Simulation summary

[PBEsol] orthorhombic KNaBi2Hf4O12 (space group No. 25), -0.5% biaxial strain in the (100) plane: maximum first-shell bond length around oxygen = 2.187 Å, out-of-plane strain ε⊥ for the (100) orientation = 0.403 %
[PBE] monoclinic CdZn5O6 (space group No. 8), +2% uniaxial strain along [100]: maximum first-shell bond length around oxygen = 2.215 Å, ⟨ε⊥⟩ = -0.720 %
[PBE] orthorhombic WVO4 (space group No. 65), +1% uniaxial strain along [010]: maximum first-shell bond length around oxygen = 2.029 Å, ⟨ε⊥⟩ = -0.167 %
[PBE] monoclinic SnGeSi2O8 (space group No. 6), +1% biaxial strain in the (010) plane: maximum first-shell bond length around oxygen = 2.139 Å, out-of-plane strain ε⊥ for the (010) orientation = -0.599 %
[r²SCAN] orthorhombic SiO2 (space group No. 20), +1% biaxial strain in the (001) plane: maximum first-shell bond length around oxygen = 1.614 Å
[PBE] MgCdZnO3 (space group Imm2), +1.5% uniaxial strain along [100]: maximum first-shell bond length around oxygen = 2.223 Å, ⟨ε⊥⟩ = -0.543 %
[PBE] brookite TiO2 (space group Pbca), -3% uniaxial strain along [010]: maximum first-shell bond length around oxygen = 2.081 Å, ⟨ε⊥⟩ = 1.067 %
[PBE] IrPtO4 (space group Cmmm), -2% uniaxial strain along [100]: maximum first-shell bond length around oxygen = 2.045 Å, ⟨ε⊥⟩ = 0.363 %
[r²SCAN] orthorhombic ZnInAlO4 (space group No. 74), -3% uniaxial strain along [010]: maximum first-shell bond length around oxygen = 2.166 Å, ⟨ε⊥⟩ = 0.876 %
[PBE] HfTiO4 (space group P21/m), at 6 GPa: maximum first-shell bond length around oxygen = 2.274 Å, relative volume change = -3.749 %
[r²SCAN] Hf3N2O3 (space group Cmcm): maximum first-shell bond length around oxygen = 2.298 Å
[PBE] monoclinic ZrTiN2O (space group No. 9), -3% biaxial strain in the (001) plane: maximum first-shell bond length around oxygen = 2.203 Å, out-of-plane strain ε⊥ for the (001) orientation = 3.190 %
[r²SCAN] monoclinic TaNbO4 (space group No. 14), -1.5% uniaxial strain along [100]: maximum first-shell bond length around oxygen = 2.097 Å, ⟨ε⊥⟩ = 0.549 %
[PBEsol] orthorhombic CdMg3Sn2O8 (space group No. 44): maximum first-shell bond length around oxygen = 2.178 Å
[PBEsol] SnGe3O8 (space group Immm), +1.6% uniaxial strain along [010]: maximum first-shell bond length around oxygen = 2.036 Å, ⟨ε⊥⟩ = -0.197 %
[r²SCAN+rVV10] orthorhombic WMoO6 (space group No. 31), +1% biaxial strain in the (010) plane: maximum first-shell bond length around oxygen = 2.088 Å, out-of-plane strain ε⊥ for the (010) orientation = -1.293 %
[PBE] Ba2ZrTiO6 (space group Pmm2): maximum first-shell bond length around oxygen = 2.137 Å
[PBEsol] SnSiO4 (space group Cmmm), -1% biaxial strain in the (001) plane: maximum first-shell bond length around oxygen = 2.262 Å, out-of-plane strain ε⊥ for the (001) orientation = 0.694 %
[PBEsol] double perovskite LiLa2TaO6, -1% biaxial strain in the (001) plane: maximum first-shell bond length around oxygen = 2.461 Å, out-of-plane strain ε⊥ for the (001) orientation = 0.964 %
[PBEsol] monoclinic K2WO4 (space group No. 12), at 12 GPa: maximum first-shell bond length around oxygen = 1.805 Å, relative volume change = -22.03 %
[PBEsol] LiInSn2O6 (space group Pmm2), -1% biaxial strain in the (001) plane: maximum first-shell bond length around oxygen = 2.282 Å, out-of-plane strain ε⊥ for the (001) orientation = 0.958 %
[PBEsol] monoclinic GaAlO3 (space group No. 8), +1.5% biaxial strain in the (001) plane: maximum first-shell bond length around oxygen = 2.066 Å, out-of-plane strain ε⊥ for the (001) orientation = -0.839 %
[PBE] γ-TeO2, +1% biaxial strain in the (100) plane: maximum first-shell bond length around oxygen = 2.106 Å, out-of-plane strain ε⊥ for the (100) orientation = -0.142 %
[PBEsol] orthorhombic HfZrO4 (space group No. 65), +1.6% uniaxial strain along [001]: maximum first-shell bond length around oxygen = 2.106 Å, ⟨ε⊥⟩ = -0.528 %
[PBEsol] orthorhombic ZrWO5 (space group No. 31), +1.2% biaxial strain in the (010) plane: maximum first-shell bond length around oxygen = 2.083 Å, out-of-plane strain ε⊥ for the (010) orientation = -0.629 %
[r²SCAN] monoclinic Ag2CO3, -0.8% uniaxial strain along [010]: maximum first-shell bond length around oxygen = 1.302 Å, ⟨ε⊥⟩ = 0.308 %
[PBE] monoclinic MgZnO2 (space group No. 6), +0.5% biaxial strain in the (001) plane: maximum first-shell bond length around oxygen = 2.186 Å, out-of-plane strain ε⊥ for the (001) orientation = -0.287 %
[PBE] orthorhombic W2SO9 (space group No. 65), at 3 GPa: maximum first-shell bond length around oxygen = 1.912 Å, relative volume change = -1.640 %
[PBEsol] Na6BiSbO8 (space group P2), -4.5% biaxial strain in the (100) plane: maximum first-shell bond length around oxygen = 2.406 Å, out-of-plane strain ε⊥ for the (100) orientation = 2.342 %
[PBEsol] orthorhombic KLaTi2O6 (space group No. 38), -1% biaxial strain in the (001) plane: maximum first-shell bond length around oxygen = 1.978 Å, out-of-plane strain ε⊥ for the (001) orientation = 0.698 %
[PBEsol] orthorhombic Ti2N2O (space group No. 36), +0.75% biaxial strain in the (010) plane: maximum first-shell bond length around oxygen = 1.816 Å, out-of-plane strain ε⊥ for the (010) orientation = -1.151 %
[r²SCAN] clinoenstatite (MgSiO3), +1.6% biaxial strain in the (010) plane: maximum first-shell bond length around oxygen = 1.683 Å, out-of-plane strain ε⊥ for the (010) orientation = -1.143 %